{"formula": "Ta2Pt3", "sg": "Immm", "xc": "PET-MAD-S 1.6 (machine-learned potential)", "softest optical mode frequency at q = 0 (negative if unstable) [cm-1]": 65.74}
{"formula": "MnNi5", "sg": "P-62m", "xc": "PET-OMat-S (machine-learned potential)", "softest optical mode frequency at q = 0 (negative if unstable) [cm-1]": 141.2}
{"formula": "Ca4SbS2Cl", "sg": "I4/mmm", "xc": "DFT (PBEsol)", "softest optical mode frequency at q = 0 (negative if unstable) [cm-1]": 76.77}
{"formula": "ZnScAlSe2Te2", "sg": "C2", "xc": "PET-MAD-S 1.6 (machine-learned potential)", "softest optical mode frequency at q = 0 (negative if unstable) [cm-1]": 60.43}
{"formula": "TiCo4Ge3", "sg": "I4/mmm", "xc": "DFT (PBEsol)", "softest optical mode frequency at q = 0 (negative if unstable) [cm-1]": 109.8}
{"formula": "ScNbO4", "sg": "Cmmm", "case": "+0.8% uniaxial deformation along [100]", "xc": "DFT (PBEsol)", "softest optical mode frequency at q = 0 (negative if unstable) [cm-1]": -99.73, "orientationally averaged electronic relative permittivity ε_r,∞": 5.837, "mean long-wavelength refractive index": 2.416}
{"formula": "LiBa2AgP2", "sg": "P-6m2", "xc": "SevenNet-0 (machine-learned potential)", "softest optical mode frequency at q = 0 (negative if unstable) [cm-1]": 53.74}
{"formula": "Ni3Co2", "sg": "Cmmm", "xc": "r2SCAN meta-GGA", "softest optical mode frequency at q = 0 (negative if unstable) [cm-1]": -85.59}
{"formula": "GaB2P3", "sg": "Imm2", "xc": "DFT (PBEsol)", "softest optical mode frequency at q = 0 (negative if unstable) [cm-1]": 137.1}
{"formula": "Co5Hg", "sg": "Cmmm", "xc": "MACE-MPA-0 (machine-learned potential)", "softest optical mode frequency at q = 0 (negative if unstable) [cm-1]": 54.17}
{"formula": "Nb2Ta5", "sg": "I4/mmm", "xc": "MACE-MPA-0 (machine-learned potential)", "softest optical mode frequency at q = 0 (negative if unstable) [cm-1]": 38.93}
{"formula": "Rh2Pt2Ni3Al7", "sg": "P4/mmm", "xc": "DFT (PBEsol)", "softest optical mode frequency at q = 0 (negative if unstable) [cm-1]": 45.36}
{"formula": "Cu2AlGaO4", "sg": "R-3m", "xc": "MACE-MPA-0+D3(BJ) (machine-learned potential)", "softest optical mode frequency at q = 0 (negative if unstable) [cm-1]": 60.42}
{"formula": "C26H10N4", "sg": "P-1", "xc": "r2SCAN+D3(BJ)", "softest optical mode frequency at q = 0 (negative if unstable) [cm-1]": 44.16}
{"formula": "Mn3Si", "sg": "Pm-3n", "xc": "HSE06 hybrid DFT", "remark": "doubtful", "softest optical mode frequency at q = 0 (negative if unstable) [cm-1]": 59.00}
{"formula": "RhAg3Cu4", "sg": "P2/m", "xc": "DFT (PBEsol)", "softest optical mode frequency at q = 0 (negative if unstable) [cm-1]": 49.35}
{"formula": "Sc3YSe3S3", "sg": "R3", "xc": "MACE-MPA-0 (machine-learned potential)", "softest optical mode frequency at q = 0 (negative if unstable) [cm-1]": 80.66}
{"formula": "VAg2", "sg": "Immm", "xc": "DFT (PBEsol)", "remark": "not the ground state; doubtful", "softest optical mode frequency at q = 0 (negative if unstable) [cm-1]": 101.4}
{"formula": "ordered SnTe0.25S1.75", "sg": "P3m1", "case": "(0001) in-plane biaxial strain of +1.5%", "xc": "rVV10", "softest optical mode frequency at q = 0 (negative if unstable) [cm-1]": 60.51}
{"formula": "Ba2PdTe", "sg": "R-3m", "xc": "DFT-LDA", "softest optical mode frequency at q = 0 (negative if unstable) [cm-1]": 67.03}
{"formula": "Pb2ZnSnS4", "sg": "Pmm2", "xc": "SevenNet-0 (machine-learned potential)", "softest optical mode frequency at q = 0 (negative if unstable) [cm-1]": -136.9}
{"formula": "NiTlTe", "sg": "C2/m", "xc": "PET-OMat-S (machine-learned potential)", "softest optical mode frequency at q = 0 (negative if unstable) [cm-1]": 47.15}
{"formula": "CsIF2", "sg": "R-3m", "xc": "DFT (PBEsol)", "softest optical mode frequency at q = 0 (negative if unstable) [cm-1]": 49.24}
{"formula": "Nb6ZnBi2", "sg": "P-62m", "xc": "PET-MAD-S 1.6 (machine-learned potential)", "softest optical mode frequency at q = 0 (negative if unstable) [cm-1]": 55.00}
{"formula": "Ni3As2Te2", "sg": "C2/m", "xc": "PET-OMat-S (machine-learned potential)", "softest optical mode frequency at q = 0 (negative if unstable) [cm-1]": 64.61}
{"formula": "Sc4Sb2GeP", "sg": "P-3m1", "xc": "MACE-MPA-0 (machine-learned potential)", "softest optical mode frequency at q = 0 (negative if unstable) [cm-1]": 72.42}
{"formula": "Hf2OsIn", "sg": "P4/mmm", "xc": "HSE06 hybrid DFT", "softest optical mode frequency at q = 0 (negative if unstable) [cm-1]": 60.60}
{"formula": "Al2O3", "sg": "Pbca", "xc": "r2SCAN meta-GGA", "softest optical mode frequency at q = 0 (negative if unstable) [cm-1]": 140.8, "orientationally averaged electronic relative permittivity ε_r,∞": 3.123, "mean long-wavelength refractive index": 1.767, "experiment": "Al2O3 (amorphous): electronic permittivity 3.2; Al2O3 (phase not stated): refractive index 1.76 (mean index)"}
{"formula": "VFe2Al", "sg": "P4/mmm", "xc": "PET-OMat-S (machine-learned potential)", "softest optical mode frequency at q = 0 (negative if unstable) [cm-1]": 183.7}
{"formula": "Fe2S3", "sg": "P2_1/m", "xc": "DFT (PBEsol)", "softest optical mode frequency at q = 0 (negative if unstable) [cm-1]": -99.38}
{"formula": "Cd2Mg5S4Se3", "sg": "R3m", "xc": "PET-MAD-S 1.6+D3(BJ) (machine-learned potential)", "softest optical mode frequency at q = 0 (negative if unstable) [cm-1]": 25.58}
{"formula": "Ru2CoSi", "sg": "F-43m", "xc": "HSEsol", "softest optical mode frequency at q = 0 (negative if unstable) [cm-1]": 224.3}